hydroxylated (101) face of α-cristobalite SiO2 with 4.9 OH nm⁻² present as single silanols, band of the O-H stretch of hydrogen-bonded OH bonded to Si (the lower in wavenumber of 2 such; one mode per cell) at the reacting site after the step O-HfCl3* + glycol → O-HfCl2(OCH2CH2OH)* + HCl (earlier: HfCl4 binds at O-H and loses Cl as HCl), 1.6 nm² cell; rev-vdW-DF2 (remark: such values missed their lab check in r2SCAN+rVV10; the product may have lower forms); ω_harm: 3126 cm⁻¹
amorphous InGaZnO4 with 6.9 OH/nm², band of the C-C stretch of CH3 bonded to C (mixed with the rock of CH3 bonded to C; the higher in wavenumber of 2 such; one mode per cell) at the reacting site before the step O-AlMe(OiPr)* + H2O → O-Al(OH)(OiPr)* + CH4 (earlier: AlMe2(OiPr) monomer binds at O-H and loses Me as CH4), 1.2 nm² cell; rev-vdW-DF2 (remark: such values missed their lab check in r2SCAN+rVV10; one small patch, and a learned potential made the glass); ω_harm: 1129 cm⁻¹
β-Si3N4(0001) with NH2 and NH coverages of 6.0 and 6.0 nm⁻², band of the antisymmetric N-H stretch of weakly hydrogen-bonded NH2 bonded to Hf and Si (one mode per cell) at the reacting site before the step N-Hf(NH2)(NMe2)2* + NH3 → N-Hf(NH2)2(NMe2)* + HNMe2 (earlier: Hf(NMe2)4 binds at N-H and loses NMe2 as HNMe2, then NH3 replaces the grafted group's NMe2 with NH2, releasing HNMe2), 1.5 nm² cell; rev-vdW-DF2 (remark: such values missed their lab check in r2SCAN+rVV10); ω_harm: 3423 cm⁻¹
(2×1) Si(001) with H termination everywhere else, band of the antisymmetric C-H stretch of CH3 bonded to Si (2 modes per cell) at the reacting site after the step SiH3CH3(g) → SiH3* + CH3* (at the two atoms of one dimer (bare Si and bare Si)), 2.4 nm² cell; r2SCAN+rVV10 (remark: the product may have lower forms); ω_harm (intensity-weighted mean): 3112 cm⁻¹; Morse-corrected vibrational frequency: 2983 cm⁻¹; vibrational wavenumber in the harmonic approximation with hydrogen exchanged for deuterium: 2302 cm⁻¹